DFT results

DFT-PBEsol predicts that ordered Zn0.5Cd0.5Se0.25Te0.75 [No. 5] has a formation energy per atom of -0.44 eV per atom.

DFT-r2SCAN gives Mg2Cd4SeS3Te2 [No. 1] an εs of 8.9.

rev-vdW-DF2 gives AlBN2 [Cm] (+1.5% biaxial strain in the (001) plane) (remark: without LO-TO splitting) a highest phonon wavenumber at q = 0 (without LO–TO splitting) of 1101 1/cm.

DFT-r2SCAN gives Hg6SSe2Te3 [No. 156] a density of 7.704 g/cm³, an average distance from each atom to its closest neighbor of 2.704 angstrom, a lattice parameter along the a axis of 4.480 angstrom, a lattice constant c of 22.02 angstrom and an average nearest-neighbor distance at the 4-coordinate Hg site of 2.750 angstrom.

DFT-r2SCAN predicts that Ta2ZrWC2 [No. 156] has a calculated energy band gap of 0.00 eV.

DFT-r2SCAN predicts that CoIr3 [No. 123] has a magnetic moment of 0.00 Bohr magnetons per atom.

MACE-MPA-0 (machine-learned potential) predicts that ordered Ba0.5Sr1.5MgP2 [No. 8] has a mean atomic volume of 27.8 Å3/atom.

DFT-PBEsol predicts that ordered Cd0.5Hg0.25Mg0.25S [No. 25] has an average electron effective mass of 0.13 m₀.

DFT-r2SCAN gives ZnV2O6 (zinc metavanadate) [No. 38] (biaxially strained by +1% in the (001) plane) a softest optical mode frequency at q = 0 (negative if unstable) of 46.90 1/cm, an ε∞ (isotropic average) of 3.784 and a long-wavelength index of refraction (isotropic average) of 1.945.

vdW-DF-C09 gives Sn3S2Se4 [No. 8] (biaxially strained by +1.5% in the (001) plane) a calculated energy band gap of 0.72 eV.

optB88-vdW gives YTaAl [No. 129] a formation energy per atom of -0.24 eV per atom.

MACE-MPA-0 (machine-learned potential) predicts that Mg4Au4Cd3Ga [No. 215] has a formation energy per atom of -0.35 eV per atom.

HSEsol+SOC gives Ti2WNi [No. 225] (+1.5% strain along [001], no Poisson relaxation) a calculated energy band gap of 0.00 eV.

r2SCAN+D3(BJ)-ATM predicts that CsPdBr3 [C2/m] (+1.5% biaxial strain in the (100) plane) has a calculated smallest direct gap of 1.466 eV.

DFT-r2SCAN gives WPt2In [No. 123] (remark: doubtful) an avg. Fermi velocity vF of 4.332 10⁵ m/s.

HSE06+D3(BJ) gives WNbS2Se2 [P-6m2] a mean atomic volume of 18.5 Å3/atom.

DFT-PBEsol gives zinc-blende BP [F-43m] (+3% shear strain between [110] and [001]) a strain energy Es of 6.100 meV/atom and a shearing stress of 5.644 GPa.

DFT (LDA) predicts that Y3BiO [No. 221] has a density of states N(E) averaged over approximately EF ± 0.4 eV of 0.899 states/eV per atom.

SevenNet-0 (machine-learned potential) gives Ir10NiPt [No. 139] a bulk modulus B of 333 GPa.

BEEF-vdW predicts that Hf2TiNbGe2 [No. 115] (remark: doubtful: it includes the strain energy of another functional's geometry) has a formation energy per atom of -0.62 eV per atom.

DFT-r2SCAN gives ordered Ga0.25Al0.75Sb0.75As0.25 [No. 25] (biaxially strained by -1.5% in the (100) plane) (remark: without LO-TO splitting) a highest phonon wavenumber at q = 0 (without LO–TO splitting) of 355 1/cm.

DFT-HSE06 predicts that TiWAlC [P-3m1] has a softest optical mode frequency at q = 0 (negative if unstable) of 90.55 1/cm.

GW (G₀W₀@HSE06) predicts that Mg3Al2O6 [No. 160] has a calculated smallest direct gap of 6.562 eV.

GW (G₀W₀@HSE06) predicts that SrCa2PbTeSe3 [No. 6] has a calculated smallest direct gap of 3.388 eV.